Computed values

According to GGA-PBEsol, tetragonal lithium zinc indium oxide LiZn2InO4 [I-42m] (remark: doubtful) has a low-frequency dielectric constant of 9.3. At the HSEsol+SOC level, monoclinic Ag2SiSe3 [P21/c] (cell parameters taken from Ag2SiS3) shows a theoretical bandgap of 1.62 eV. At the MS2 level, MoN2 [P-6m2] shows a theoretical bandgap of 0.89 eV. At the GGA-PBEsol level, orthorhombic AgAuSn8 intermetallic [C222] (+1% equibiaxial strain in (100)) (remark: doubtful) shows a strain energy Es of 1.375 meV/atom. According to r2SCANh, rutile SnO2 [P42/mnm] has a theoretical bandgap of 2.63 eV. Measurements on it find a band gap of 3.47 eV (298 K). According to r2SCAN+SOC, Ga3SbNAs3 [Pmm2] has a ΔHf of 0.02 eV/atom. According to PET-MAD-S 1.6 (machine-learned potential), RbPbSbBr5Cl [P1] has a ΔHf of -1.27 eV/atom. According to PBE0, MoSi2-type FeAl2 [I4/mmm] has a theoretical direct gap Eg,dir of 2.264 eV. According to r²SCAN, monoclinic hafnium zirconium sulfide Hf2ZrS6 [Cm] has a low-frequency dielectric constant of 31.9. According to optB88-vdW, Pd4Cu2InSn [Cmmm] has a ΔHf of -0.39 eV/atom. At the HSE06 level, monoclinic CsRbK2Au2Sb2 [Pm] (-1.5% equibiaxial strain in (001)) shows a theoretical bandgap of 1.55 eV. At the r2SCAN+SOC level, LiAgGa2Se4 [I-4] shows a cell volume per atom of 24.1 Å^3/atom.